Zr<sub>2</sub>SiAsTe<sub>2</sub> (P-4m2), on the lattice of Zr2GeAsTe2
functional: r²SCAN+D3(BJ)
theoretical band-gap energy: 0.00 eV

Hf<sub>3</sub>Te<sub>5</sub>Se (R3)
functional: rVV10
lowest optical-branch frequency at the BZ center (negative for an imaginary mode): 53.22 cm⁻¹

ZrHfLa<sub>2</sub>O<sub>7</sub> (Cm)
functional: HSE06
remark: doubtful: it includes the strain energy of another functional's geometry
excess enthalpy over a mechanical mixture of C2/m La<sub>2</sub>Zr<sub>2</sub>O<sub>7</sub> and C2/m La<sub>2</sub>Hf<sub>2</sub>O<sub>7</sub>: -0.040 meV per atom

InAg<sub>3</sub>Sr<sub>2</sub> (Cm), at 1 GPa
functional: r2SCAN
remark: without LO-TO splitting
highest optical phonon frequency at Γ: 146 cm⁻¹

SnCu<sub>2</sub>LaGe (I4mm)
functional: AM05
electronic density of states near the Fermi level (within about 0.2 eV): 0.305 states/eV per atom

C3Si5 (R3m)
functional: HSE06
theoretical band-gap energy: 0.00 eV

ScZrAl (I4mm)
functional: OFR2
theoretical band-gap energy: 0.00 eV

Cu<sub>2</sub>SiO<sub>4</sub> (I-42d)
functional: HSE06
maximum site-projected spin moment: 0.808 Bohr magnetons

CdZn2S3 (I-4m2), +3% biaxial strain in the (001) plane, other dimensions held
functional: MN12-L
theoretical band-gap energy: 1.81 eV

SnInAlSrO<sub>6</sub> (R3)
functional: MACE-MPA-0+D3(BJ) (machine-learned potential)
average volume per atom: 14.7 Å3/atom

ordered Hg<sub>0.5</sub>Zn<sub>0.5</sub>Te (R3m)
functional: M06-SX
theoretical band-gap energy: 0.94 eV

YLuO<sub>3</sub> (P2/m)
functional: LDA
average volume per atom: 12.5 Å3/atom

B1 scandium nitride, +3% biaxial strain in the (110) plane
functional: PET-OMat-S (machine-learned potential)
lowest optical-branch frequency at the BZ center (negative for an imaginary mode): 180.3 cm⁻¹

half-Heusler TiPtGe (F-43m), at 6 GPa
functional: PBEsol+DMFT
largest persistent d-electron local moment in the paramagnet: 0.000 Bohr magnetons
largest instantaneous d-shell moment m<sub>inst</sub>: 1.573 Bohr magnetons

TiPtSTe3 (Pm)
functional: HSE06+D3(BJ)
theoretical band-gap energy: 0.00 eV

Ba2SrMn2O8 (R-3m), +1.5% biaxial strain in the (0001) plane
functional: PBEsol+DMFT
largest persistent d-electron local moment in the paramagnet: 1.814 Bohr magnetons
largest instantaneous d-shell moment m<sub>inst</sub>: 2.297 Bohr magnetons

Bi2ScAlO6 (R-3)
functional: PBEsol
elastic stiffness constant C<sub>13</sub>: 53.28 GPa
elastic stiffness constant C<sub>33</sub>: 221.4 GPa
elastic stiffness constant C<sub>44</sub>: 66.22 GPa
Hill-averaged Poisson ratio: 0.244
aggregate compressional wave velocity V<sub>P</sub>: 5.336 km s⁻¹
shear sound speed (polycrystalline): 3.104 km s⁻¹

Al2B3P4As (R3m)
functional: PET-MAD-S 1.6 (machine-learned potential)
bulk modulus B<sub>0</sub>: 109 GPa

monoclinic LuNbS₄ (P2/c)
functional: PBEsol
shear sound speed (polycrystalline): 2.237 km s⁻¹
elastic Debye temperature θ<sub>D</sub>: 274.2 K

Ti<sub>2</sub>NbSiC<sub>4</sub> (P3m1)
functional: r2SCAN
remark: without LO-TO splitting
highest optical phonon frequency at Γ: 708 cm⁻¹

Rh<sub>7</sub>Ir (Fm-3m)
functional: GFN1-xTB (tight binding)
lowest optical-branch frequency at the BZ center (negative for an imaginary mode): 101.8 cm⁻¹

Ga3P2As (P3m1), on the lattice of Al3P2As
functional: HSE06
theoretical lowest direct band-gap energy E<sub>dir</sub>: 2.107 eV

PbPtS3Se (C2/m)
functional: PET-OMAD-S (machine-learned potential)
bulk modulus B<sub>0</sub>: 33 GPa

Be<sub>4</sub>Se<sub>3</sub>O (Amm2)
functional: PBEsol
hole eff. mass (directional harmonic avg.): 0.400 m_e